Computed values

| Formula | Symmetry | Theory | Remark | Result |
|---|---|---|---|---|
| LiPt intermetallic | P-6m2, No. 187 | RPBE | not checked against measurements | square of the intraband plasma energy along the a axis 61.3 eV²; c-axis Drude plasma energy squared 11.3 eV² |
| Rh | - | r²SCAN + SOC | not checked against measurements | (ħω_p)² 100 eV² |
| ScCu$_2$ intermetallic | I4/mmm, No. 139 | PBEsol | not checked against measurements | square of the intraband plasma energy along the a axis 24.1 eV²; c-axis Drude plasma energy squared 17.0 eV² |
| hexagonal ReB$_2$ | - | r²SCAN + SOC | not checked against measurements | square of the intraband plasma energy along the a axis 19.9 eV²; c-axis Drude plasma energy squared 72.4 eV² |
| NiCuSb$_2$ (nickel copper antimonide) | P-3m1, No. 164 | PBEsol | not checked against measurements | square of the intraband plasma energy along the a axis 46.0 eV²; c-axis Drude plasma energy squared 28.2 eV² |
| YRu2Si2 | I4/mmm | RPBE | not checked against measurements | square of the intraband plasma energy along the a axis 16.2 eV²; c-axis Drude plasma energy squared 28.0 eV² |
| LiIrIn$_2$ intermetallic | Fm-3m, No. 225 | PBEsol | not checked against measurements | (ħω_p)² 48.1 eV² |
| β1-NiZn | P4/mmm | r2SCAN | not checked against measurements | square of the intraband plasma energy along the a axis 30.3 eV²; c-axis Drude plasma energy squared 64.7 eV² |